First-principles data

Within DFT-r2SCAN, PtBaO3 [C2/m] is found to have a mean electron effective mass of 1.30 m_e.
AuRb5Sb2 [R-3m] was studied in r²SCAN+rVV10, where its mean electron effective mass equals 0.23 m_e.
Within DFT-r2SCAN, TaGaSr2O6 [C2/m] is found to have a mean electron effective mass of 1.60 m_e.
HfTlS2Cl [P21/m] was studied in r²SCAN+rVV10, where its mean electron effective mass equals 0.92 m_e.
AuRb3S2 [R-3c] was studied in r²SCAN+rVV10, where its mean electron effective mass equals 0.54 m_e.
Within r²SCAN+rVV10, Bi2Ba3 [R-3c] is found to have a mean electron effective mass of 0.21 m_e.
CuCrZrS4 [P2/m] was studied in DFT-r2SCAN, where its mean electron effective mass equals 0.55 m_e.
Within DFT-r2SCAN, ordered NaMg0.5Zn0.5F3 [P21/c] is found to have a mean electron effective mass of 0.55 m_e.
Within DFT-r2SCAN, PbFr2F4 [I4/mmm] is found to have a mean electron effective mass of 0.70 m_e.
Within r²SCAN+rVV10, Tl3CrS3 [P21/m] is found to have a mean electron effective mass of 0.31 m_e.
Within r²SCAN+rVV10, LaCsGeS4 [P21/m] is found to have a mean electron effective mass of 1.00 m_e.
Within r²SCAN+rVV10, C11H21NO4 [P21] is found to have a mean electron effective mass of 1.70 m_e.